Calculated properties

Q: What does DFT (r2SCAN) give for Ca3Os4Si4 (I4/mmm)?
A: The weighted surface energy γ̄ (Wulff shape) is 0.93 J/m², the area fraction of the dominant facet family in the Wulff shape is 64 %, the equilibrium morphology flatness is 3.72, the elongation of the Wulff shape is 1, the Wulff shape sphericity Ψ is 0.70 and the ΔEf (5 nm particle) is -0.368 eV atom⁻¹.

Task: estimate the r2SCAN+rVV10 result for Ba5Br2In4Sn4 (R-3m).
Answer: weighted surface energy γ̄ (Wulff shape) 0.34 J/m², area fraction of the dominant facet family in the Wulff shape 64 %, equilibrium morphology flatness 3.83, elongation of the Wulff shape 1, Wulff shape sphericity Ψ 0.69 and ΔEf (5 nm particle) -0.933 eV atom⁻¹

Task: estimate the DFT (r2SCAN) result for BaGdB3C3 (Cmce).
Answer: weighted surface energy γ̄ (Wulff shape) 0.66 J/m², area fraction of the dominant facet family in the Wulff shape 61 %, equilibrium morphology flatness 3.91, elongation of the Wulff shape 1.01, Wulff shape sphericity Ψ 0.69 and ΔEf (5 nm particle) -0.336 eV atom⁻¹

Task: estimate the r2SCAN+U result for GaMoO3 (C2/m).
Answer: weighted surface energy γ̄ (Wulff shape) 1.25 J/m², area fraction of the dominant facet family in the Wulff shape 33 %, equilibrium morphology flatness 1.68, elongation of the Wulff shape 1.15, Wulff shape sphericity Ψ 0.84 and ΔEf (5 nm particle) -1.925 eV atom⁻¹

Task: estimate the r2SCAN+rVV10 result for KGe3P3 (C2/m).
Answer: weighted surface energy γ̄ (Wulff shape) 0.39 J/m², area fraction of the dominant facet family in the Wulff shape 31 %, equilibrium morphology flatness 1.12, elongation of the Wulff shape 2.38, Wulff shape sphericity Ψ 0.81 and ΔEf (5 nm particle) -0.143 eV atom⁻¹

Task: estimate the DFT (r2SCAN) result for B4FMgSc3 (P3m1).
Answer: weighted surface energy γ̄ (Wulff shape) 0.41 J/m², area fraction of the dominant facet family in the Wulff shape 84 %, equilibrium morphology flatness 10.52, elongation of the Wulff shape 1 and Wulff shape sphericity Ψ 0.43

Q: What does r2SCAN+rVV10 give for ordered Hg0.5Zn0.5Se (I-42d)?
A: The weighted surface energy γ̄ (Wulff shape) is 0.43 J/m², the area fraction of the dominant facet family in the Wulff shape is 57 %, the equilibrium morphology flatness is 1, the elongation of the Wulff shape is 1, the Wulff shape sphericity Ψ is 0.93 and the ΔEf (5 nm particle) is -0.437 eV atom⁻¹.

Q: What does r2SCAN+rVV10 give for C3LiTe2Y (P21/m)?
A: The weighted surface energy γ̄ (Wulff shape) is 0.38 J/m², the area fraction of the dominant facet family in the Wulff shape is 79 %, the equilibrium morphology flatness is 7.91, the elongation of the Wulff shape is 1.02 and the Wulff shape sphericity Ψ is 0.48.

Q: What does DFT (r2SCAN) give for AlO4Ta (C2/m)?
A: The weighted surface energy γ̄ (Wulff shape) is 1.01 J/m², the area fraction of the dominant facet family in the Wulff shape is 33 %, the equilibrium morphology flatness is 1.09, the elongation of the Wulff shape is 1.04, the Wulff shape sphericity Ψ is 0.85 and the ΔEf (5 nm particle) is -3.097 eV atom⁻¹.

Q: What does r2SCAN+rVV10 give for KS12Se6TaW8 (P63/mmc)?
A: The weighted surface energy γ̄ (Wulff shape) is 0.36 J/m², the area fraction of the dominant facet family in the Wulff shape is 69 %, the equilibrium morphology flatness is 7.19, the elongation of the Wulff shape is 1 and the ΔEf (5 nm particle) is -0.768 eV atom⁻¹.

Task: estimate the r2SCAN+rVV10 result for La2S3 (I-42d).
Answer: weighted surface energy γ̄ (Wulff shape) 0.89 J/m², area fraction of the dominant facet family in the Wulff shape 32 %, equilibrium morphology flatness 1.03, elongation of the Wulff shape 1, Wulff shape sphericity Ψ 0.97 and ΔEf (5 nm particle) -2.348 eV atom⁻¹

Task: estimate the DFT (r2SCAN) result for H3Li3Pd2 (I4/mmm).
Answer: weighted surface energy γ̄ (Wulff shape) 0.53 J/m², area fraction of the dominant facet family in the Wulff shape 44 %, equilibrium morphology flatness 1.91, elongation of the Wulff shape 1, Wulff shape sphericity Ψ 0.83 and ΔEf (5 nm particle) -0.381 eV atom⁻¹